{"formula": "bare GaAs(110)", "case": "surface As atom (bonded to 3 Ga, and to Si of the adsorbate; 0.4 Å below the adsorbate-free surface's top heavy atom) beside reacted SiH2Cl2 (split into ClH2Si (on As) and Cl (on Ga)), coverage 0.74 per nm²", "xc": "r²SCAN ΔSCF on r²SCAN+rVV10 geometries", "remark": "its lab check passed, but had no case like this; its calibration, in a metal, may not carry over; other products may be lower", "arsenic 3d5/2 ionisation energy referred to the adsorbate-free surface's vacuum level after calibration against a single measured line [eV]": 46.22}